DFT results

## monoclinic ZrO2, Ta(Zr)–Mg(Zr) pair, in its lowest form at each charge
HSE results
remark: not checked against measurements
change in charged-state formation energy at EF = VBM, q = -1, hydrostatic ΔV/V = -1.5%: -62 meV
change in charged-state formation energy at EF = VBM, q = -1, hydrostatic ΔV/V = +1.5%: 77 meV
change in defect formation energy at -2% biaxial strain in the (001) plane for charge state -1, with the Fermi level at the VBM: -134 meV
change in defect formation energy at +2% biaxial strain in the (001) plane for charge state -1, with the Fermi level at the VBM: 117 meV
ΔEf (q = -1, EF = E_VBM) at -1% strain under uniaxial stress along [100]: 12 meV
ΔEf (q = -1, EF = E_VBM) at +1% strain under uniaxial stress along [100]: -9 meV